{"formula": "α-cristobalite SiO2(101) with 4.9 single silanols per nm²", "case": "band of the O-H stretch of weakly hydrogen-bonded OH bonded to Si (2 modes per cell) at the reacting site after the step Al-O-H* + HfCl4 → Al-O-HfCl3* + HCl (earlier: AlMe3 monomer binds at O-H and loses Me as CH4, then H2O replaces the grafted group's Me with OH, releasing CH4 (twice)), 1.6 nm² cell", "xc": "DFT (PBEsol)", "remark": "not checked against measurements; the product may have lower forms; rough, from few k-points", "sum of the two in-plane components of the infrared intensity per cell [km/mol]": 750}